DFT results

We ran r2SCAN on a (10-11)-oriented surface of Ti2Pt3Zn2 (No. 166) (11.2 Å thick) and found that its density of electronic states g(E) within roughly 0.2 eV on either side of the Fermi level is 0.533 states/eV per atom.
When a neutral Ti-on-Mo antisite in TiMoN2 (P63/mmc) (32-atom cell) is calculated with r2SCAN, the density of electronic states g(E) within roughly 0.4 eV on either side of the Fermi level is 0.426 states/eV per atom.
We ran r2SCAN on substitutional Sn on the Ga site in L12 Fe3Ga (No. 221) (1 out of 8) and found that its density of electronic states g(E) within roughly 0.4 eV on either side of the Fermi level is 0.453 states/eV per atom, its spin polarization around the Fermi energy is -32.24 %, its total magnetic moment per cell is 58.35 μ_B and its largest on-site spin moment is 2.603 μ_B.
We ran PBEsol on the (001) surface of Pd4Te (P-421c) (5.7 Å film) and found that its density of electronic states g(E) within roughly 0.2 eV on either side of the Fermi level is 0.860 states/eV per atom.
When neutral Nb on the In site in Nb4InSiC2 (No. 187) (32-atom supercell) is calculated with r2SCAN, the mean outward displacement of first-shell atoms from the defect site is -0.006 Å and the max. displacement of host atoms is 0.019 Å.
We ran r2SCAN on a neutral Ni-on-Fe antisite in La2FeNiGe4 (Amm2) (32-atom cell) and found that its mean outward displacement of first-shell atoms from the defect site is -0.055 Å and its max. displacement of host atoms is 0.081 Å.
When a (110)-oriented surface of ZrNbO4 (No. 109) (9.6 Å thick) is calculated with PBEsol+DMFT, the maximum long-time d-shell magnetic moment in the paramagnetic phase is 0.163 μ_B and the largest instantaneous d-shell magnetic moment is 1.490 μ_B.
When Pt4GaSn (No. 123) is calculated with r2SCAN, the lattice parameter along the a axis is 3.969 Å and the lattice parameter c is 6.828 Å.
We ran PBEsol on a (110)-oriented surface of Al2SbBi (No. 122) (8.8 Å thick) and found that its calculated minimum direct energy gap is 1.011 eV.
When PdNiGe (No. 129) is calculated with optB88-vdW, the density of electronic states g(E) within roughly 0.4 eV on either side of the Fermi level is 0.228 states/eV per atom.
When a (001)-oriented surface of Cs2PdH2 (No. 58) (16.3 Å thick) is calculated with PBEsol, the calculated minimum direct energy gap is 1.866 eV.
When IrCo2Ni2Al5 (No. 99) is calculated with r2SCAN+rVV10 (remark: doubtful: it includes the strain energy of another functional's geometry), the formation energy from the elements is -0.69 eV per atom.